DFT results

formula & case & theory & ΔE$_{ZPE}$ for the barrier measured from the adsorbed state [eV] & ZPE correction to E$_{TS}$ (referenced to separated reactants) [eV] & zero-point vibrational energy correction to the adsorption energy before reaction [eV] & zero-point correction to ΔE$_r$, infinitely separated reactants to product [eV] \\
\hline
Si(100) 2×1 with both atoms of every dimer bearing one H & etch step H2O2(g) → H2O (near the surface, with no covalent bond to it) + O (on its neighbour Si), with the surface's Si-Si parted (the first reaction of H2O2 near the C-Si dimer bond of (*Si)2(*SiH)CH; C in place of the reacting Si atom), 1.18 nm^2 surface supercell & r2SCAN+rVV10 & -0.05 & -0.02 & 0.04 & 0.01 \\